DFT results

DFT (r2SCAN) run on (130)-oriented SrCuScS3 surface (space group Cmcm) finished: E_vac − E_VBM = 4.25 eV
r2SCAN+rVV10 run on Be2TeSe (space group Pmc21), (110) surface finished: E_vac − E_VBM = 5.77 eV